Calculations on the reaction SiH4 → SiH3* + H* on dried a-SiO2 substrate with strained Si exposed at the surface and free OH at 1.4 groups/nm² (1.45 nm² surface unit cell) with r²SCAN+rVV10 (remark: this method missed its lab check on barriers; one patch of a glass that a learned potential made; the slab has a lower form) yield a reaction barrier from the adsorbed state of 0.35 eV and an apparent barrier (transition state vs. separated reactants) of 0.04 eV. Calculations on the etch step (*Si)2(*SiH)Si(OH) + HCl(g) → (*Si)2SiCl(OH) + *SiH2 (HCl breaking the Si-Si dimer bond) on Si(100)-(2×1):H,OH in which every dimer carries one OH and one H and every OH sits on the same side of the row (surface unit cell of 1.18 nm²) with ωB97M-V//r²SCAN+rVV10 (remark: r2SCAN+rVV10 missed its lab check on barriers) yield an energy barrier from the adsorbed state of 1.22 eV, an energy of the transition state relative to the isolated reactants of 0.79 eV and an activation energy of the reverse reaction of 1.86 eV.